HSE06 on r²SCAN geometries run on a-In-Ga-O (cation ratio In:Ga = 1:5), Ga atom (bonded to 5 O at 1.90 to 2.14 Å), defect-free quenched configuration #4 (remark: such values missed their lab check; a learned potential made the glass) finished: quadrupole coupling C_Q of ⁷¹Ga = 27.6 MHz